DFT results

| compound | space group | functional | max. long-lived d moment (PM state) [μB] | max. instantaneous d moment [μB] |
|---|---|---|---|---|
| Fe6Co3PtNi2 | P4/mmm | PBEsol+DMFT | 2.223 | 2.596 |